Task: estimate the WC result for Se (space group Pm-3m).
Answer: density of states within about 0.2 eV of the Fermi level 0.502 states/eV per atom and mean Fermi velocity 15.76 10⁵ m/s

Q: What does HSE06 give for hexagonal HfZrB4 (space group P6/mmm, no. 191) (-3% biaxial strain in the (10-10) plane)?
A: The theoretical band gap is 0.00 eV.

Task: estimate the CHGNet 0.3.0 (machine-learned potential) result for Pd2Si5GeP4 (space group P1) (-1.5% uniaxial strain along [010]).
Answer: energy relative to the unstrained cell 0.526 meV/atom and uniaxial stress, positive in tension -0.623 GPa

Q: What does r²SCAN give for orthorhombic In2GaAlSb4 (space group Amm2, no. 38) (remark: without LO-TO splitting)?
A: The highest zone-center phonon is 305 cm-1.

Q: What does rVV10 give for monoclinic VSnPtSe6 (space group Cm, no. 8) (spins alternating (110) planes)?
A: The density is 6.615 g/cm³ and the mean distance to the nearest neighbour is 2.577 Å.

Q: What does HSE06 give for monoclinic Sn3Bi6Te11Se (space group Cm, no. 8)?
A: The theoretical band gap is 0.85 eV.

Q: What does SOGGA give for orthorhombic Zr3Bi2Sb (space group Cmcm, no. 63) (-3% uniaxial strain along [010])?
A: The density of states within about 0.4 eV of the Fermi level is 0.664 states/eV per atom.

Q: What does MN15-L give for trigonal Ta2TiNb3C6 (space group P3m1, no. 156)?
A: The density of states within about 0.4 eV of the Fermi level is 0.416 states/eV per atom.

Q: What does r²SCAN give for InGaAs2 (space group Pmm2) (remark: doubtful: the cell is unstable against strain in DFT)?
A: The bulk modulus is 67 GPa.

Task: estimate the Stillinger-Weber (force field) result for rhombohedral Cd7HgS7Se (space group R3m, no. 160).
Answer: elastic constant C44 34.57 GPa, Poisson's ratio (Hill average) 0.241, longitudinal speed of sound in a polycrystal 4.558 km/s, transverse speed of sound in a polycrystal 2.662 km/s and elastic Debye temperature 299.8 K

Q: What does r²SCAN give for monoclinic BaSr4SnS6 (space group C2/m, no. 12)?
A: The lattice constant a is 7.446 Å, the lattice constant b is 12.94 Å, the lattice constant c is 7.442 Å, the density is 3.925 g/cm³, the mean distance to the nearest neighbour is 2.990 Å and the β of the conventional cell is 109.5 °.

Task: estimate the HSE06+D3(BJ) result for monoclinic C18H8N4O2 (space group C2/m, no. 12) (-1% uniaxial strain along [100]) (remark: doubtful).
Answer: electron effective mass 1.40 m_e

Q: What does HSE06 give for tetragonal MgAg2ZrSe4 (space group I-4, no. 82)?
A: The electron effective mass is 0.78 m_e.

Task: estimate the HSE06 result for cubic LiHfRhPb (space group F-43m, no. 216).
Answer: Poisson's ratio (Hill average) 0.295, longitudinal speed of sound in a polycrystal 4.225 km/s, transverse speed of sound in a polycrystal 2.276 km/s and elastic Debye temperature 294.5 K

Q: What does HSE06+D3 give for trigonal Hf2Sn3S6Se4 (space group P3m1, no. 156)?
A: The volume is 24.3 Å³/atom.

Task: estimate the r²SCAN result for orthorhombic W2IrRh3Al2 (space group Cmmm, no. 65).
Answer: formation energy -0.65 eV/atom